Calculated properties

crystal & space group & method & result \\
\hline
monoclinic Cu3Ag3Sn2Sb2 & #6 & PET-OMat-S (machine-learned potential) & Voigt–Reuss–Hill shear modulus 16.43 GPa; Young's modulus (Voigt–Reuss–Hill average) 45.82 GPa; maximum zone-centre vibrational frequency of the computational cell 169.7 1/cm; polycrystalline Poisson's ratio ν (Hill average) 0.395; longitudinal sound speed in the polycrystalline material 3.380 km/s; v_t (polycrystal) 1.411 km/s \\
monoclinic LaCuSTe & #14 & HSE06 & Voigt–Reuss–Hill shear modulus 33.84 GPa; Young's modulus (Voigt–Reuss–Hill average) 86.26 GPa; polycrystalline Poisson's ratio ν (Hill average) 0.275; longitudinal sound speed in the polycrystalline material 4.141 km/s; v_t (polycrystal) 2.308 km/s; θ_D^el 266.5 K \\
monoclinic FeCo4Pd3Pt3Cu & #6 & EAM (force field) & Voigt–Reuss–Hill shear modulus 60.98 GPa; Young's modulus (Voigt–Reuss–Hill average) 166.7 GPa; maximum zone-centre vibrational frequency of the computational cell 261.2 1/cm; E_mix (ref. FeCo4Pt6Cu and FeCo4Pd6Cu, both Pmm2) 16.46 meV per atom; polycrystalline Poisson's ratio ν (Hill average) 0.367; longitudinal sound speed in the polycrystalline material 4.643 km/s \\
BaInAlTe4 & P4/nbm & SevenNet-l3i5 (machine-learned potential) & Voigt–Reuss–Hill shear modulus 9.21 GPa; Young's modulus (Voigt–Reuss–Hill average) 24.26 GPa; C11 31.66 GPa; C12 16.59 GPa; C13 14.41 GPa; C33 46.44 GPa \\